DFT results

r²SCAN+rVV10 predicts that a gain peak (mostly the antisymmetric Si-O stretch of O bonded to two Si) in the infrared difference spectrum (after less before, reacting groups only, field normal to the surface, 20 cm-1 line width) of the step O-H* + Si(nPr)Cl3 → O-Si(nPr)Cl2* + HCl on amorphous SiO2 with 4.1 OH per nm² (1.5 nm² cell) (remark: such values missed their lab check in r2SCAN+rVV10; one small patch, and a learned potential made the glass; the product may have lower forms) has a wave number (harmonic) of 1149 cm^-1.
rev-vdW-DF2 gives the band of the antisymmetric C-H stretch of CH3 bonded to N (the lower in wavenumber of 2 such; 5 modes per cell) at the reacting site after the step Si-H* + Hf(NEtMe)4 → Si-Hf(NEtMe)3* + HNEtMe on H-saturated Si(100)-2×1 (two H per dimer, one on each Si) (simulation cell of 1.2 nm²) (remark: the product may have lower forms) an intensity-weighted mean harmonic frequency of 2916 cm^-1.
PBEsol at r²SCAN's lattice predicts that the H_i-Mn_Ga complex in wurtzite GaN (charge 0, C3v symmetry, local vibrational mode: the 2nd highest of 3, a bend or wag of H across its bond to N, 2-fold degenerate) (remark: may lie within the host's longitudinal optical band) has a wave number within the harmonic approximation of 755 cm^-1.
rev-vdW-DF2 predicts that the band of the skeletal bend at C bonded to three C and Hf (mixed with the skeletal bend at CH bonded to two C and Hf; one mode per cell) at the reacting site after the step O-H* + Hf(MeCp)2Me(OMe) → O-Hf(MeCp)2(OMe)* + CH4 on hydroxylated (0001) surface of α-Al2O3 at a bridging OH coverage of 15.3 nm⁻² (simulation cell of 1.4 nm²) (remark: such values missed their lab check in r2SCAN+rVV10; the product may have lower forms) has a wave number (harmonic) of 605 cm^-1.